First-principles data

| compound | case | theory | remark | core-level Hf 4f7/2 binding energy (from the vacuum level of the adsorbate-free surface, calibrated to one measured line) [eV] |
|---|---|---|---|---|
| amorphous HfO2 with 6.7 OH per nm² | surface Hf atom (bonded to 6 O, and to N of the adsorbate; 3.2 Å below the adsorbate-free surface's top heavy atom) beside intact adsorbed MeNH2, coverage 0.84 per nm² | PBEsol ΔSCF on r2SCAN+rVV10 geometries | its lab check passed, but had no case like this; one small patch, and a learned potential made the glass; its calibration, in a metal, may not carry over; less sure for a transition metal in a compound | 20.38 |